First-principles data

1. Cr5Ti in C2/m, no. 12: BLYP formation energy per atom 0.01 eV/atom
2. MgPb3SeTe3 in Amm2, no. 38: DFT (r2SCAN) formation energy per atom -0.66 eV/atom
3. Mg4Sr in I4/m, no. 87: r2SCAN+rVV10 formation energy per atom 0.00 eV/atom
4. ScGaN2 in P4/nmm: PET-OMat-S (machine-learned potential) formation energy per atom -0.98 eV/atom
5. AlAs3Ga4Sb2 in R3m, no. 160: DFT (r2SCAN) formation energy per atom -0.36 eV/atom
6. As2KMg2Rb in P4mm, no. 99: PBEsol+D3(BJ) formation energy per atom -0.71 eV/atom
7. CaLaAgCu in F-43m: r2SCAN+SOC formation energy per atom -0.19 eV/atom
8. AgB2CuS2Se2 in C2, no. 5: PET-OMat-S (machine-learned potential) formation energy per atom -0.16 eV/atom